Calculated properties

| formula | symmetry | theory | result |
|---|---|---|---|
| Ba$_6$Hf$_4$ReTcO$_{18}$ | P2/m, no. 10 | r2SCAN meta-GGA | crystal density 8.28 g/cc; energy relative to the most stable decomposition products 7 meV per atom; E$_{coh}$ per atom 6.64 eV per atom |
| ZnSnSiO$_5$ | Pnma, no. 62 | r2SCAN+rVV10 | crystal density 4.91 g/cc; energy relative to the most stable decomposition products 51 meV per atom; E$_{coh}$ per atom 5.28 eV per atom |
| MgSn$_2$Sb$_2$ | P-3m1, no. 164 | r2SCAN+rVV10 | crystal density 5.86 g/cc; energy relative to the most stable decomposition products 89 meV per atom; E$_{coh}$ per atom 2.95 eV per atom; DOS(E$_F$) 0.21 per eV per atom |
| GaPa$_4$Se$_3$ | Pm-3m, no. 221 | r2SCAN meta-GGA | crystal density 10.54 g/cc; energy relative to the most stable decomposition products 54 meV per atom; E$_{coh}$ per atom 5.54 eV per atom; DOS(E$_F$) 1.48 per eV per atom |
| Cr$_2$GaGe | P4/nmm, no. 129 | r2SCAN meta-GGA | crystal density 6.67 g/cc; energy relative to the most stable decomposition products 56 meV per atom; E$_{coh}$ per atom 3.44 eV per atom; DOS(E$_F$) 0.29 per eV per atom |
| Cu2SiO3(SeO3) | C2 | r2SCAN+rVV10 | crystal density 4.60 g/cc; energy relative to the most stable decomposition products 90 meV per atom; E$_{coh}$ per atom 4.69 eV per atom |
| Cu$_2$OF$_2$ | Fddd, no. 70 | r2SCAN+rVV10 | crystal density 4.29 g/cc; energy relative to the most stable decomposition products 98 meV per atom; E$_{coh}$ per atom 3.92 eV per atom |
| SrInAlO$_4$ | Pna2$_1$, no. 33 | r2SCAN meta-GGA | crystal density 4.68 g/cc; energy relative to the most stable decomposition products 127 meV per atom; E$_{coh}$ per atom 5.39 eV per atom |
| NiAlTaO6 | P-31m | r2SCAN+U | crystal density 7.02 g/cc; energy relative to the most stable decomposition products 94 meV per atom |
| Ga$_2$GeTe$_4$ | P2$_1$, no. 4 | r2SCAN+rVV10 | crystal density 5.65 g/cc; energy relative to the most stable decomposition products 22 meV per atom; E$_{coh}$ per atom 3.15 eV per atom |
| Co2V2O7 | C2/c | r2SCAN+U | crystal density 3.73 g/cc; energy relative to the most stable decomposition products 10 meV per atom |
| MnAlZrO$_5$ | P2$_1$/c, no. 14 | r2SCAN+U | crystal density 5.29 g/cc; energy relative to the most stable decomposition products 81 meV per atom |
| NbPt3Si | C2/m | r2SCAN meta-GGA | crystal density 15.27 g/cc; energy relative to the most stable decomposition products 214 meV per atom; E$_{coh}$ per atom 6.20 eV per atom; DOS(E$_F$) 0.51 per eV per atom |
| Cu$_2$ZrRuO$_6$ | P2$_1$, no. 4 | r2SCAN meta-GGA | crystal density 6.20 g/cc; energy relative to the most stable decomposition products 137 meV per atom; E$_{coh}$ per atom 5.33 eV per atom |
| CaTiSi$_2$Se$_6$ | R3, no. 146 | r2SCAN meta-GGA | crystal density 3.96 g/cc; energy relative to the most stable decomposition products 48 meV per atom; E$_{coh}$ per atom 4.17 eV per atom |
| RuSiO$_6$ | P-3, no. 147 | r2SCAN+rVV10 | crystal density 3.08 g/cc; energy relative to the most stable decomposition products 84 meV per atom; E$_{coh}$ per atom 5.12 eV per atom |
| AuVSe$_3$ | P-3m1, no. 164 | r2SCAN+rVV10 | crystal density 7.63 g/cc; energy relative to the most stable decomposition products 149 meV per atom; E$_{coh}$ per atom 3.77 eV per atom; DOS(E$_F$) 0.46 per eV per atom |
| NiPd$_2$O$_5$ | Cmcm, no. 63 | r2SCAN+U | crystal density 6.61 g/cc; energy relative to the most stable decomposition products 140 meV per atom; DOS(E$_F$) 0.31 per eV per atom |
| Hf$_2$VN$_4$ | C2/m, no. 12 | r2SCAN meta-GGA | crystal density 8.75 g/cc; energy relative to the most stable decomposition products 36 meV per atom; E$_{coh}$ per atom 6.82 eV per atom |
| Nb2VS4 | Pmma | r2SCAN+rVV10 | crystal density 4.94 g/cc; E$_{coh}$ per atom 5.68 eV per atom |
| SrTaSO7 | P-1 | r2SCAN meta-GGA | crystal density 4.99 g/cc; energy relative to the most stable decomposition products 49 meV per atom; E$_{coh}$ per atom 5.75 eV per atom |
| CuMn(CO$_3$)$_2$ | P2/c, no. 13 | r2SCAN+U | crystal density 4.02 g/cc; energy relative to the most stable decomposition products 4 meV per atom |
| AuGa$_3$O$_6$ | P2/m, no. 10 | r2SCAN meta-GGA | crystal density 7.13 g/cc; energy relative to the most stable decomposition products 104 meV per atom; E$_{coh}$ per atom 4.40 eV per atom |
| RhAu$_3$Sb$_2$ | P2$_1$/m, no. 11 | r2SCAN+rVV10 | crystal density 13.05 g/cc; energy relative to the most stable decomposition products 55 meV per atom; E$_{coh}$ per atom 4.01 eV per atom; DOS(E$_F$) 0.26 per eV per atom |
| Cs$_2$CI | I-42d, no. 122 | r2SCAN meta-GGA | crystal density 3.95 g/cc; energy relative to the most stable decomposition products 125 meV per atom; E$_{coh}$ per atom 3.35 eV per atom |
| Ba4Mn2As2Te3 | I4/mmm | r2SCAN+rVV10 | crystal density 5.86 g/cc; energy relative to the most stable decomposition products 79 meV per atom; E$_{coh}$ per atom 4.21 eV per atom |
| Rb4CuPdS4 | C2/m | r2SCAN+rVV10 | crystal density 4.13 g/cc; energy relative to the most stable decomposition products 31 meV per atom; E$_{coh}$ per atom 3.41 eV per atom |
| Li$_3$WO$_5$H | P-1, no. 2 | r2SCAN meta-GGA | crystal density 5.52 g/cc; E$_{coh}$ per atom 5.02 eV per atom |
| CaGeTe2 | Pm | r2SCAN+rVV10 | crystal density 5.01 g/cc; energy relative to the most stable decomposition products 47 meV per atom; E$_{coh}$ per atom 3.77 eV per atom |
| AlMoO$_3$(PO$_4$) | P2$_1$, no. 4 | r2SCAN+rVV10 | crystal density 3.19 g/cc; energy relative to the most stable decomposition products 53 meV per atom; E$_{coh}$ per atom 5.84 eV per atom |
| HfSbPS₆ | P2₁/c, monoclinic | r2SCAN+rVV10 | crystal density 3.87 g/cc; energy relative to the most stable decomposition products 69 meV per atom; E$_{coh}$ per atom 4.24 eV per atom |
| ThCu$_5$Sb$_3$ | P2$_1$/m, no. 11 | r2SCAN+rVV10 | crystal density 9.00 g/cc; energy relative to the most stable decomposition products 37 meV per atom; E$_{coh}$ per atom 4.22 eV per atom; DOS(E$_F$) 0.31 per eV per atom |